Calculated properties

AgCuCl2 (P3m1), +1.2% biaxial strain in the (0001) plane / DFT-PBE / atomic volume: 23.5 Å^3/atom
Li2ClBr (P3m1, #156), -1% biaxial strain in the (0001) plane / DFT-PBEsol / strain energy E_s: 0.470 meV/atom / average in-plane stress (tensile positive): -0.342 GPa
Cu3PTe4 (I-42m), -1% biaxial strain in the (100) plane / DFT-PBEsol / atomic volume: 24.8 Å^3/atom
Ni2PtMn (Pmm2, #25), -1.6% biaxial strain in the (010) plane / DFT-PBE / computed band-gap energy: 0.00 eV
Cr2Mo4CN5 (P3m1, #156) / DFT (r2SCAN) / density of electronic states g(E) within roughly 0.4 eV on either side of the Fermi level: 0.522 states/eV per atom
W4SSe6Te (Cm, #8) / rev-vdW-DF2 / computed minimum direct band gap: 1.209 eV
SnGe3Si2Sb8 (Pm, #6) / DFT-PBEsol / atomic volume: 29.2 Å^3/atom
Ca2H2ClBr (P4mm), -3% biaxial strain in the (001) plane / r2SCAN+D3(BJ) / atomic volume: 17.6 Å^3/atom